Calculated properties

[r2SCAN] TaW2 (space group Cmcm): unscreened free-electron (Drude) plasma energy = 6.61 eV, smallest principal Drude plasma energy ħω_p = 5.75 eV, plasmonic quality factor −ε1/ε2 at 633 nm = 0.09, solar absorptance αs (opaque) = 37 %, light transmittance τv of a 10 nm layer = 21 %, spectral width of the hyperbolic regime = 0.00 eV
[r2SCAN] NbCoP2 (space group Pnma): unscreened free-electron (Drude) plasma energy = 3.09 eV, smallest principal Drude plasma energy ħω_p = 2.23 eV, lowest bulk plasmon energy = 21.47 eV, solar absorptance αs (opaque) = 50 %, light transmittance τv of a 10 nm layer = 24 %, spectral width of the hyperbolic regime = 0.00 eV
[r2SCAN] La5Ru2Pt (space group I4/mcm): unscreened free-electron (Drude) plasma energy = 2.52 eV, smallest principal Drude plasma energy ħω_p = 2.33 eV, lowest bulk plasmon energy = 10.82 eV, plasmonic quality factor −ε1/ε2 at 633 nm = 0.20, solar absorptance αs (opaque) = 37 %, light transmittance τv of a 10 nm layer = 20 %
[r2SCAN+rVV10] La3ScSb5 (space group P63/mcm): unscreened free-electron (Drude) plasma energy = 3.75 eV, smallest principal Drude plasma energy ħω_p = 2.33 eV, lowest bulk plasmon energy = 14.35 eV, solar absorptance αs (opaque) = 51 %, light transmittance τv of a 10 nm layer = 25 %, spectral width of the hyperbolic regime = 0.00 eV